Compound, Symmetry, Case, Method, Remark, Result
tetragonal SrLa₂S₂F₄, I4/mmm, "(100)-oriented surface, film thickness 8.0 Å", HSE06, -, computed bandgap 3.51 eV
NaN3, R-3m, "(10-10) surface, 10.5 Å film", r²SCAN+rVV10, -, surface formation energy 0.56 J/m^2
rhombohedral GaB₄P₅, R3m, "neutral missing B atom (v_B) (site 3 of 4), 40-atom simulation cell, with respect to the elemental phases", r2SCAN, -, formation enthalpy 3.54 eV
rhombohedral Ga₃Al₂P₂Sb₃, R3m, -, vdW-DF2, -, computed bandgap 0.00 eV
VMnAl₂, -, "(110)-oriented film, around 12 angstroms thick, outermost aluminum swapped out for silicon", r2SCAN, doubtful, N(E) within ~0.2 eV of EF 0.372 states/eV per atom; spin polarisation in the vicinity of the Fermi level -20.10 %; highest spin magnetic moment among all atomic sites 3.317 μB
MgScPd6, P4/mmm, "neutral Mg-on-Sc antisite, 32-atom cell", PBEsol, -, N(E) within ~0.4 eV of EF 0.833 states/eV per atom
tetragonal RuPtNi₂, I-4m2, -, PBEsol, -, ΘD (elastic) 427.8 K
In3Ga5Sb8, P3m1, -, r²SCAN+D4, -, computed occupied-unoccupied gap 0.000 eV
tetragonal ZrPt₁₂In₃, P4/mmm, "Al incorporated on the In sublattice (Al_In) (site 2 of 2), 1 out of 6", r2SCAN, -, N(E) within ~0.4 eV of EF 0.554 states/eV per atom
orthorhombic Ni₂AgCu₅, Pmm2, -, SevenNet-0 (machine-learned potential), -, lowest zone-center optical phonon frequency (negative if imaginary) 53.41 cm^-1
tetragonal Sc₂FeS₄, I4₁/amd, -, PBEsol, -, N(E) within ~0.4 eV of EF 0.516 states/eV per atom; spin polarisation in the vicinity of the Fermi level -94.95 %; highest spin magnetic moment among all atomic sites 3.167 μB
Co2Pt2Ni3, R-3m, "Fe substituting for Ni (next to 6 Co and 6 Ni), 16.7% Fe", r²SCAN+rVV10, -, N(E) within ~0.4 eV of EF 0.956 states/eV per atom; spin polarisation in the vicinity of the Fermi level -67.62 %; total magnetic moment per cell 15.68 μB; highest spin magnetic moment among all atomic sites 2.984 μB